DFT results

We ran HSE06 on orthorhombic BaCaZr2O6 (space group Imm2, No. 44) and found that its calculated VBM–CBM gap is 5.25 eV.
We ran G0W0 with spin-orbit coupling on Zn<sub>2</sub>Na<sub>2</sub>Se<sub>3</sub> (space group C2/c) and found that its calculated VBM–CBM gap is 3.14 eV.
We ran r2SCANh on Ag8Hf4(AsO4)(PO4)7 (space group P1) and found that its calculated VBM–CBM gap is 3.20 eV.
When chalcopyrite SnCdAs<sub>2</sub> is calculated with r2SCANh, the calculated VBM–CBM gap is 0.36 eV. In experiments on it, the band gap is 0.26 eV (chalcopyrite, 298 K).
We ran r²SCAN on TaYSi<sub>2</sub> (space group R-3m) and found that its calculated VBM–CBM gap is 0.00 eV.
When rhombohedral Al<sub>4</sub>C<sub>3</sub> (space group R-3m) is calculated with HSE06, the calculated VBM–CBM gap is 2.13 eV. When Al4C3 (R-3m) is measured, the band gap is 2.0 eV (approximate value).
When NiCsAsO<sub>4</sub> (space group R-3) is calculated with HSE06, the calculated VBM–CBM gap is 4.78 eV.
We ran r2SCAN0 on CuSr<sub>11</sub>Ba<sub>24</sub>O<sub>36</sub> (space group Pm) and found that its calculated VBM–CBM gap is 3.82 eV.
We ran HSE06 on TaSn<sub>8</sub>Ga<sub>15</sub>O<sub>32</sub> (space group P1) and found that its calculated VBM–CBM gap is 1.82 eV.
When clinopyroxene CaZnGe2O6 (space group C2/c) is calculated with HSE06, the calculated VBM–CBM gap is 4.55 eV.
We ran r2SCANh on VIn<sub>3</sub>O<sub>6</sub> (space group R-3) and found that its calculated VBM–CBM gap is 1.38 eV.
When PbNbHf<sub>2</sub> (space group P4<sub>2</sub>/mmc) is calculated with r²SCAN, the calculated VBM–CBM gap is 0.00 eV.
When Fe<sub>8</sub>BeLi<sub>16</sub>B<sub>7</sub>O<sub>32</sub> (space group C2) is calculated with HSE06, the calculated VBM–CBM gap is 1.63 eV.
We ran DD-RSH-CAM with spin-orbit coupling on BiAsSe<sub>3</sub> (space group Pnma) and found that its calculated VBM–CBM gap is 1.06 eV.
We ran r²SCAN on ScMoB4 (space group P6/mmm) and found that its calculated VBM–CBM gap is 0.00 eV.
When Pd<sub>4</sub>LaCa<sub>3</sub> (space group P4/mmm) is calculated with r²SCAN, the calculated VBM–CBM gap is 0.00 eV.